molybdenum(IV) telluride, 2D sheet
functional: DFT-LDA
ionization potential: 5.15 eV